| Compound | Symmetry | Theory | Remark | Highest phonon wavenumber at q = 0 (without LO–TO splitting) [cm-1] |
|---|---|---|---|---|
| Ni2AuAlSb2 | R3m | MACE-MPA-0 (machine-learned potential) | without LO-TO splitting | 232 |
| TiNbO4 | P-42_1m | DFT (PBE) | without LO-TO splitting | 631 |
| InGaSe2 | R3m | PBE+D3(BJ) | without LO-TO splitting | 263 |
| Hf5CN4 | I4/m | DFT (PBE) | without LO-TO splitting | 605 |
| Fe2Ni3Al5 | C2/m | PET-OMat-S (machine-learned potential) | without LO-TO splitting | 369 |
| HfWN2 | P-6m2 | DFT (PBEsol) | without LO-TO splitting | 600 |
| NiZnGaBi | P3m1 | DFT (LDA) | without LO-TO splitting | 258 |
| HfNbC2 | P-6m2 | SevenNet-l3i5 (machine-learned potential) | without LO-TO splitting | 741 |
| PdNiGeSi | Pmn2_1 | MACE-MPA-0 (machine-learned potential) | without LO-TO splitting | 371 |
| Ga4PAs2Sb | Cm | PET-OMat-S (machine-learned potential) | without LO-TO splitting | 330 |
| NbW3 | Cmmm | DFT (PBEsol) | without LO-TO splitting | 231 |
| ZrSiC2 | R3m | DFT (PBE) | without LO-TO splitting | 746 |
| TiSiC2 | P3m1 | DFT (PBEsol) | without LO-TO splitting | 722 |
| InGa2P2As | Cm | DFT (PBEsol) | without LO-TO splitting | 364 |
| CoPtAuCu | Pmm2 | EAM (force field) | without LO-TO splitting | 226 |
| TaNbN2 | P-6m2 | PET-OMat-S (machine-learned potential) | without LO-TO splitting | 623 |
| In2SeS | Pmn21 | DFT (PBE) | without LO-TO splitting | 298 |
| NaAg2SbS4 | I-42m | PET-OMAD-S (machine-learned potential) | without LO-TO splitting | 350 |
| MgZn4S5 | I-4 | DFT (PBEsol) | without LO-TO splitting | 361 |
| MnVSi2 | P21 | PET-OMat-S (machine-learned potential) | without LO-TO splitting | 465 |
| Cu4OSe | P-43m | r²SCAN+rVV10 | without LO-TO splitting | 607 |
| RuC2 | Pmmn | DFT (PBEsol) | without LO-TO splitting | 1441 |
| RuNi2Al3 | Cmmm | PET-OMat-S (machine-learned potential) | without LO-TO splitting | 382 |
| MnFeNi2 | P4/mmm | DFT (PBE) | without LO-TO splitting | 273 |